First-principles data

## HfV2O6 [No. 136]
derived from the RPA on the spins' coupling (on r²SCAN+U's orbitals) results
EFM − E_AFM for the lowest antiparallel configuration (RPA): -6 meV per magnetic atom

## Ni2V4O9 [No. 9]
derived from the RPA on the spins' coupling (on r²SCAN+U's orbitals) results
EFM − E_AFM for the lowest antiparallel configuration (RPA): 41 meV per magnetic atom

## ScV2O6 [No. 8]
derived from the RPA on the spins' coupling (on r²SCAN+U's orbitals) results
remark: too small to rank the orders
EFM − E_AFM for the lowest antiparallel configuration (RPA): 0.0 meV per magnetic atom

## PtCrSbO6 [No. 102]
derived from the RPA on the spins' coupling (on r²SCAN+U's orbitals) results
remark: too small to rank the orders
EFM − E_AFM for the lowest antiparallel configuration (RPA): 1.8 meV per magnetic atom

## scheelite-type TbCrO4
derived from the RPA on the spins' coupling (on r²SCAN+U's orbitals) results
EFM − E_AFM for the lowest antiparallel configuration (RPA): 8.1 meV per magnetic atom

## Mn3Ga2O8 [No. 12]
derived from the RPA on the spins' coupling (on r²SCAN+U's orbitals) results
remark: too small to rank the orders
EFM − E_AFM for the lowest antiparallel configuration (RPA): 4.7 meV per magnetic atom

## FeSb2O4 [P42/mbc]
derived from the RPA on the spins' coupling (on r²SCAN+U's orbitals) results
EFM − E_AFM for the lowest antiparallel configuration (RPA): 17 meV per magnetic atom

## FeO [No. 15]
derived from the RPA on the spins' coupling (on r²SCAN+U's orbitals) results
EFM − E_AFM for the lowest antiparallel configuration (RPA): 22 meV per magnetic atom